An In atom (bonded to 5 O and 1 H; to 6 O without the defect; 2.00 Å from the defect) at an O vacancy holding two H (charge +2; as one H on metal and a hydroxyl; the missing O was bonded to 4 In; nearest metals In at 1.9 Å, In at 2.2 Å, In at 2.3 Å, In at 2.5 Å and In at 3.7 Å) in a-In2O3 was studied in LAK on r2SCAN geometries (remark: such values missed their lab check, which had only other elements; a learned potential made the glass), where its ¹¹⁵In quadrupolar coupling constant C_Q equals 214 MHz.